Calculated properties

- gas-phase reaction Mo(C4H6)(CO)4 → Mo(CO)4 + butadiene, C4H6: butadiene: a collision-limit estimate on PBE0-D3(BJ) (remark: not checked against measurements) maximum possible log10 k∞ at 200 °C, k∞ in s⁻¹ -2.9, maximum possible log10 k∞ at 300 °C, k∞ in s⁻¹ 1.0, maximum possible log10 k∞ at 400 °C, k∞ in s⁻¹ 3.8
- gas-phase reaction SiMe2Cl2 → SiMe2Cl + Cl: a collision-limit estimate on r2SCAN-D4//PBE0-D3(BJ) (remark: not checked against measurements) maximum possible log10 k∞ at 200 °C, k∞ in s⁻¹ -34.3, maximum possible log10 k∞ at 300 °C, k∞ in s⁻¹ -25.3, maximum possible log10 k∞ at 400 °C, k∞ in s⁻¹ -18.9
- the gas-phase reaction AsEt3 → AsEt2 + Et: a collision-limit estimate on ωB97M(2)//PBE0-D3(BJ) (remark: not checked against measurements) maximum possible log10 k∞ at 200 °C, k∞ in s⁻¹ -9.5, maximum possible log10 k∞ at 300 °C, k∞ in s⁻¹ -4.3, maximum possible log10 k∞ at 400 °C, k∞ in s⁻¹ -0.7
- gas-phase reaction [GaCl2Br]2 → 2 GaCl2Br: a collision-limit estimate on ωB97M(2)//PBE0-D3(BJ) (remark: not checked against measurements) maximum possible log10 k∞ at 200 °C, k∞ in s⁻¹ 8.7, maximum possible log10 k∞ at 300 °C, k∞ in s⁻¹ 10.5, maximum possible log10 k∞ at 400 °C, k∞ in s⁻¹ 11.8
- gas-phase reaction Mg(C5Me5)2 → Mg(C5Me5) + C5Me5: a collision-limit estimate on ωB97M(2)//PBE0-D3(BJ) (remark: not checked against measurements) maximum possible log10 k∞ at 200 °C, k∞ in s⁻¹ -12.8, maximum possible log10 k∞ at 300 °C, k∞ in s⁻¹ -6.8, maximum possible log10 k∞ at 400 °C, k∞ in s⁻¹ -2.5
- gas-phase reaction V(NtBu)(NMe2)3 → V(NtBu)(NMe2)2 + NMe2: a collision-limit estimate on CCSD(T)//PBE0-D3(BJ) (remark: not checked against measurements) maximum possible log10 k∞ at 200 °C, k∞ in s⁻¹ -13.4, maximum possible log10 k∞ at 300 °C, k∞ in s⁻¹ -7.5, maximum possible log10 k∞ at 400 °C, k∞ in s⁻¹ -3.4
- the gas-phase reaction AlMe2(OSiH3) → AlMe2 + OSiH3: a collision-limit estimate on r2SCAN-D4//PBE0-D3(BJ) (remark: not checked against measurements) maximum possible log10 k∞ at 200 °C, k∞ in s⁻¹ -43.0, maximum possible log10 k∞ at 300 °C, k∞ in s⁻¹ -32.4, maximum possible log10 k∞ at 400 °C, k∞ in s⁻¹ -25.0
- gas-phase reaction Co(triaz)2 → Co(triaz) + triaz, triaz: 1,3-diisopropyltriazenido: a collision-limit estimate on ωB97M-V//PBE0-D3(BJ) (remark: not checked against measurements; a ground state's spin is unsure) maximum possible log10 k∞ at 200 °C, k∞ in s⁻¹ -22.7, maximum possible log10 k∞ at 300 °C, k∞ in s⁻¹ -15.3, maximum possible log10 k∞ at 400 °C, k∞ in s⁻¹ -10.0
- gas-phase reaction MoCl5(OMe) → MoCl5 + OMe: a collision-limit estimate on r2SCAN-D4//PBE0-D3(BJ) (remark: not checked against measurements) maximum possible log10 k∞ at 200 °C, k∞ in s⁻¹ -4.1, maximum possible log10 k∞ at 300 °C, k∞ in s⁻¹ -0.1, maximum possible log10 k∞ at 400 °C, k∞ in s⁻¹ 2.7
- gas-phase reaction As(nPr)Cl2 → AsCl2 + nPr: a collision-limit estimate on ωB97M(2)//PBE0-D3(BJ) (remark: not checked against measurements) maximum possible log10 k∞ at 200 °C, k∞ in s⁻¹ -9.1, maximum possible log10 k∞ at 300 °C, k∞ in s⁻¹ -4.0, maximum possible log10 k∞ at 400 °C, k∞ in s⁻¹ -0.5
- gas-phase reaction Ti(NH2)(NMe2)3 → Ti(NH2)(NMe2)2 + NMe2: a collision-limit estimate on CCSD(T)//PBE0-D3(BJ) (remark: not checked against measurements) maximum possible log10 k∞ at 200 °C, k∞ in s⁻¹ -18.1, maximum possible log10 k∞ at 300 °C, k∞ in s⁻¹ -11.5, maximum possible log10 k∞ at 400 °C, k∞ in s⁻¹ -6.8
- the gas-phase reaction Rh(EtCp)(C2H4)2 → Rh(EtCp)(C2H4) + C2H4: a collision-limit estimate on r2SCAN-D4//PBE0-D3(BJ) (remark: not checked against measurements) maximum possible log10 k∞ at 200 °C, k∞ in s⁻¹ -0.7, maximum possible log10 k∞ at 300 °C, k∞ in s⁻¹ 2.7, maximum possible log10 k∞ at 400 °C, k∞ in s⁻¹ 5.0
- gas-phase reaction Co(CO)2(NO)(OH2) → Co(CO)(NO)(OH2) + CO: a collision-limit estimate on PBE0-D3(BJ) (remark: not checked against measurements; the functionals disagree widely) maximum possible log10 k∞ at 200 °C, k∞ in s⁻¹ 4.7, maximum possible log10 k∞ at 300 °C, k∞ in s⁻¹ 7.1, maximum possible log10 k∞ at 400 °C, k∞ in s⁻¹ 8.7
- the gas-phase reaction In(NH2)(NMe2)2 → In(NMe2)2 + NH2: a collision-limit estimate on ωB97M-V//PBE0-D3(BJ) (remark: not checked against measurements) maximum possible log10 k∞ at 200 °C, k∞ in s⁻¹ -15.5, maximum possible log10 k∞ at 300 °C, k∞ in s⁻¹ -9.7, maximum possible log10 k∞ at 400 °C, k∞ in s⁻¹ -5.7
- gas-phase reaction LuEt3 → LuEt2 + Et: a collision-limit estimate on PBE0-D3(BJ) (remark: not checked against measurements) maximum possible log10 k∞ at 200 °C, k∞ in s⁻¹ -7.2, maximum possible log10 k∞ at 300 °C, k∞ in s⁻¹ -2.4, maximum possible log10 k∞ at 400 °C, k∞ in s⁻¹ 1.0
- gas-phase reaction BMe3(NMe3) → BMe3 + NMe3: a collision-limit estimate on r2SCAN-D4//PBE0-D3(BJ) (remark: not checked against measurements; at the collision or kT/h limit) maximum possible log10 k∞ at 200 °C, k∞ in s⁻¹ 13.0, maximum possible log10 k∞ at 300 °C, k∞ in s⁻¹ 13.1
- gas-phase reaction SeMe(OH) → SeMe + OH: a collision-limit estimate on r2SCAN-D4//PBE0-D3(BJ) (remark: not checked against measurements) maximum possible log10 k∞ at 200 °C, k∞ in s⁻¹ -11.4, maximum possible log10 k∞ at 300 °C, k∞ in s⁻¹ -6.5, maximum possible log10 k∞ at 400 °C, k∞ in s⁻¹ -3.0
- gas-phase reaction TiMeCl3 → TiMeCl2 + Cl: a collision-limit estimate on CCSD(T)//PBE0-D3(BJ) (remark: not checked against measurements) maximum possible log10 k∞ at 200 °C, k∞ in s⁻¹ -28.0, maximum possible log10 k∞ at 300 °C, k∞ in s⁻¹ -20.1, maximum possible log10 k∞ at 400 °C, k∞ in s⁻¹ -14.5
- gas-phase reaction HfF4(AsH3) → HfF4 + AsH3: a collision-limit estimate on ωB97M(2)//PBE0-D3(BJ) (remark: not checked against measurements) maximum possible log10 k∞ at 200 °C, k∞ in s⁻¹ 12.7
- gas-phase reaction RhBr2 → RhBr + Br: a collision-limit estimate on CCSD(T)//PBE0-D3(BJ) (remark: not checked against measurements; spin-orbit coupling is treated only roughly; the program warned about an electronic state) maximum possible log10 k∞ at 200 °C, k∞ in s⁻¹ -5.9, maximum possible log10 k∞ at 300 °C, k∞ in s⁻¹ -2.0, maximum possible log10 k∞ at 400 °C, k∞ in s⁻¹ 0.8
- gas-phase reaction FeCp(SiH3)(CO)2 → FeCp(SiH3)(CO) + CO: a collision-limit estimate on CCSD(T)//PBE0-D3(BJ) (remark: not checked against measurements; a ground state's spin is unsure; a large T1 diagnostic) maximum possible log10 k∞ at 200 °C, k∞ in s⁻¹ -4.5, maximum possible log10 k∞ at 300 °C, k∞ in s⁻¹ -0.3, maximum possible log10 k∞ at 400 °C, k∞ in s⁻¹ 2.6
- the gas-phase reaction GaF2 → GaF + F: a collision-limit estimate on ωB97M(2)//PBE0-D3(BJ) (remark: not checked against measurements) maximum possible log10 k∞ at 200 °C, k∞ in s⁻¹ -15.3, maximum possible log10 k∞ at 300 °C, k∞ in s⁻¹ -9.9, maximum possible log10 k∞ at 400 °C, k∞ in s⁻¹ -6.1
- gas-phase reaction Ga(NH2)2(NMe2) → Ga(NH2)(NMe2) + NH2: a collision-limit estimate on ωB97M(2)//PBE0-D3(BJ) (remark: not checked against measurements) maximum possible log10 k∞ at 200 °C, k∞ in s⁻¹ -23.1, maximum possible log10 k∞ at 300 °C, k∞ in s⁻¹ -15.9, maximum possible log10 k∞ at 400 °C, k∞ in s⁻¹ -10.8
- the gas-phase reaction YCl2(OH) → YCl2 + OH: a collision-limit estimate on ωB97M-V//PBE0-D3(BJ) (remark: not checked against measurements) maximum possible log10 k∞ at 200 °C, k∞ in s⁻¹ -42.7, maximum possible log10 k∞ at 300 °C, k∞ in s⁻¹ -32.2, maximum possible log10 k∞ at 400 °C, k∞ in s⁻¹ -24.9